Computed values

W2MoN3 (tungsten molybdenum nitride) in No. 146 by GGA-PBEsol -> formation enthalpy -0.26 eV per atom
NaSn2As2 (sodium tin arsenide) in No. 166 by rev-vdW-DF2 -> formation enthalpy -0.26 eV per atom
CdZn3Te4 (cadmium zinc telluride) in No. 215 by MACE-MPA-0+D3(BJ) (machine-learned potential) -> formation enthalpy -0.37 eV per atom
Li2ZnAl in Fm-3m by PET-MAD-S 1.6 (machine-learned potential) -> formation enthalpy -0.10 eV per atom
Ge2HfO8Zr in No. 82 by GGA-PBEsol -> formation enthalpy -2.66 eV per atom
AsBInSb in No. 6 by GGA-PBE -> formation enthalpy 0.24 eV per atom
ReSSe in No. 164 by rev-vdW-DF2 -> formation enthalpy -0.26 eV per atom
GaAlO3 (gallium aluminum oxide) in No. 161 by WC (remark: doubtful: it includes the strain energy of another functional's geometry) -> formation enthalpy -2.56 eV per atom